Computed values

Compound & Symmetry & System & Theory & Result \\
\hline
(100)-oriented Ga3 N2 P1 surface & C2 & t_film = 10.1 Å & HSE06 & theoretical lowest direct bandgap 2.153 eV \\
Ga1 Sc5 Te4 & I4/m & neutral Te vacancy defect (Vac_Te), 30-site supercell, all Δμ = 0 relative to the elemental phases & PBEsol & E_form 3.56 eV \\
Au1 Ni1 Ti2 & P4mm & - & HSEsol & average DOS within approximately ±0.4 eV of the Fermi level 0.495 states/eV per atom \\
Y2Sc3InN6 & C2 & C substituting for N (site 1 of 3), 1 in 18 & HSE06 & theoretical HOMO-LUMO gap 0.000 eV \\
Cu1 In1 Pd4 & C2/m & - & r²SCAN & lattice parameter a 8.858 Å; cell parameter along the b axis 3.814 Å; c-axis length 5.658 Å \\
(112̄0)-oriented Ag3 Co4 Ir1 surface & P3m1 & t_film = 6.7 Å & HSE06 & average DOS within approximately ±0.2 eV of the Fermi level 0.225 states/eV per atom; spin polarization P close to the Fermi level 14.71 %; largest on-site spin moment 2.266 μB \\
Sc6BiO12 & R-3 & - & PBEsol & average DOS within approximately ±0.4 eV of the Fermi level 0.562 states/eV per atom; shear modulus (VRH average) 59.74 GPa; VRH-averaged elastic modulus E 159.0 GPa; single-crystal elastic constant C11 236.6 GPa; single-crystal elastic constant C12 133.3 GPa; single-crystal elastic constant C13 100.6 GPa \\
In1 Sc1 Y1 Zn1 & F4̄3m & neutral In vacancy defect (Vac_In), 32 atoms/cell & r²SCAN & mean radial shift ⟨Δr⟩ of the defect's first neighbours (negative if inward) -0.143 Å; largest displacement magnitude among host-lattice atoms 0.393 Å \\